DFT results

Crystal & Case & Method & Remark & Electronic energy of the product complex relative to the isolated reactants [kJ mol⁻¹] \\
\hline
breaking of the Ga-O bond in a cluster model of Ga₂O₃, Ga(OH)F(H₂O)-OGa(OH)₂(H₂O), on reaction with HF₂⁻ in the aqueous phase & 3 further explicit waters, etchant at 1 mol/L, a path on which the metal first binds the new group & ωB97M-V/SMD//B3LYP-D4 & this method missed its lab check; includes the metal's uptake of water; the metal may hold too few waters; forms with a further bridge, which can be much lower, were left out & -136.3 \\
aqueous cleavage of the Si-P bond of SiH2(OH)-PH2 (a cluster model of phosphorus-doped silicon) by water (helped by H3PO4) & 3 further explicit waters, etchant at 1 mol/L, associative path & ωB97M-V/SMD//B3LYP-D4 & this method missed its lab check & -95.4 \\
the aqueous cleavage of the Al-O bond of Al(OH)F(H2O)-OAl(OH)2(H2O) (a cluster model of Al2O3) by H2O2 (keeping its O-O bond) & 3 further explicit waters, etchant at 1 mol/L, a path on which the metal first binds the new group & ωB97M-V/SMD//B3LYP-D4 & this method missed its lab check; includes the metal's uptake of water; the metal may hold too few waters; forms with a further bridge, which can be much lower, were left out & -76.1 \\
the aqueous oxidation of the Ge-H bond of GeH(GeH3)2-H (a cluster model of germanium) by Br2 & 3 further explicit waters, etchant at 1 mol/L, one-step oxidation & ωB97M-V/SMD//B3LYP-D4 & this method missed its lab check & -277.9 \\